DFT results

When interstitial H in non-crystalline Ga2O3 (180-atom model no. 5, E_F = E_CBM, chemical potential from ½H2) is calculated with HISS (remark: a learned potential made the glass; not checked against measurements), the formation energy at the most stable site (charge +1) is 0.10 eV. When an extra H atom placed interstitially in amorphous In-Ga-Sn-Zn oxide with In:Ga:Sn:Zn = 2:1:1:2 (145-atom model no. 6, E_F = E_CBM, chemical potential from ½H2) is calculated with HISS (remark: a learned potential made the glass; not checked against measurements; includes a lasting rearrangement of the glass), the formation energy at the most stable site (charge -1, as a hydroxyl beside two trapped electrons) is 0.05 eV. We ran HSE06 (relaxed in HSE06) on H at an interstitial site in amorphous In-Mg oxide (In:Mg = 5:1 at. ratio) (145-atom model no. 4, E_F = E_CBM, chemical potential from ½H2) (remark: a learned potential made the glass; not checked against measurements) and found that its formation energy at the most stable site (charge +1) is -1.12 eV and its formation energy at the most stable site (charge -1, counting only the hydride at -1) is 1.14 eV. When hydrogen interstitial defect in amorphous In-Ga-Zn oxide of metal composition In:Ga:Zn = 4:1:1 (174-atom model no. 3, E_F = E_CBM, chemical potential from ½H2) is calculated with HSE06 (relaxed in HSE06) (remark: a learned potential made the glass; not checked against measurements), the formation energy at the most stable site (charge +1) is -1.26 eV.